VSbS<sub>4</sub> (C2/m) / HSE06 / computed band gap 1.21 eV
HgHfS<sub>2</sub> (R3m) / r2SCAN+rVV10 / mean atoms-in-molecules (AIM) charge on Hg 0.04 e / mean atoms-in-molecules (AIM) charge on Hf 2.22 e / mean atoms-in-molecules (AIM) charge on S -1.13 e
LaNi<sub>2</sub>AsP (P4/nmm) / r²SCAN / free-carrier plasma frequency 3.62 eV / √⟨v_F²⟩ 4.62 ×10⁵ m/s / ρλ 18.5 ×10⁻¹⁶ Ω m² / lowest plasma frequency ω<sub>p</sub> 2.66 eV / maximum plasma energy ħω_p 4.02 eV / ρλ product along the best axis 14.7 ×10⁻¹⁶ Ω m²
Rh<sub>3</sub>SnB (I4/mcm) / r²SCAN / average Bader volume of Rh 15.8 Å³ / average Bader volume of Sn 15.8 Å³ / average Bader volume of B 6.3 Å³
CoPt5 (P4/mmm) / r²SCAN / mean imaginary part of the interband dielectric function from 800 to 2500 nm 57
NdNi2Bi2 (P4/nmm, #129) / r²SCAN / ε″ (interband, 3 eV) 13 / ε″ (interband, 5 eV) 12
MgZrZn (P4mm) / r²SCAN / 4d orbital population per Zr atom (occupied states) 3.6 / occupied Zr 4d band center relative to the Fermi level -1.45 eV / 3d orbital population per Zn atom (occupied states) 9.9 / occupied Zn 3d band center relative to the Fermi level -7.28 eV
CaZn<sub>3</sub>Al<sub>2</sub> (P6/mmm) / r²SCAN / mean atoms-in-molecules (AIM) charge on Ca 1.33 e / mean atoms-in-molecules (AIM) charge on Zn -0.92 e / mean atoms-in-molecules (AIM) charge on Al 0.71 e
Pd<sub>4</sub>AgSn (C2/m) / r²SCAN / 5p orbital population per Sn atom (occupied states) 2.5 / occupied Sn 5p band center relative to the Fermi level -4.16 eV
NbAs (P6<sub>3</sub>/mmc) / r²SCAN / reflectivity (450 nm) 50 % / reflectivity (550 nm) 52 % / reflectivity (633 nm) 54 % / reflectivity (650 nm) 56 %
C<sub>3</sub>H<sub>7</sub>BaN<sub>3</sub>O<sub>3</sub>S<sub>3</sub> (P2<sub>1</sub>/c) / r2SCAN+rVV10 shifted to the HSE06 gap / refractive index for 589 nm light polarised parallel to the b-axis 1.91 / refractive index at 589 nm at 35° to the c axis 2.01 / refractive index at 589 nm for light polarized at 32° to a 2.12
Er2MnC4 (P-1, #2) / r²SCAN / shear modulus 65.8 GPa / modulus of elasticity 170 GPa / Poisson's coefficient ν 0.29 / D<sub>calc</sub> 8.10 g cm⁻³ / K 134 GPa / elastic anisotropy (universal index) 0.74
CaAgTaS<sub>4</sub> (Cmcm) / r2SCAN+rVV10 / conduction-band density-of-states effective mass 3.1 m_0 / effective conduction band density of states (300 K) 1.4e+20 cm^-3 / energy difference between the first and second conduction bands 0.02 eV / m<sub>h</sub>* 1.4 m_0 / density of states effective mass of holes 1.4 m_0 / valence-band effective DOS at 300 K 4e+19 cm^-3
C<sub>13</sub>H<sub>20</sub>Cl<sub>2</sub>N<sub>2</sub>Ru (Cc) / r2SCAN+rVV10 / mean atoms-in-molecules (AIM) charge on N -1.31 e / mean atoms-in-molecules (AIM) charge on H 0.08 e / mean atoms-in-molecules (AIM) charge on Ru 1.03 e / mean atoms-in-molecules (AIM) charge on C 0.09 e / mean atoms-in-molecules (AIM) charge on Cl -0.62 e
BiGaAl2Se6 (C2/c) / HSE06 / computed band gap 2.54 eV
NaCuCrSe<sub>3</sub> (P2<sub>1</sub>/m) / r²SCAN / 3d orbital population per Cu atom (occupied states) 9.6 / occupied Cu 3d band center relative to the Fermi level -2.61 eV / 3d orbital population per Cr atom (occupied states) 4.8 / occupied Cr 3d band center relative to the Fermi level -2.07 eV / 4p orbital population per Se atom (occupied states) 4.7 / occupied Se 4p band center relative to the Fermi level -2.79 eV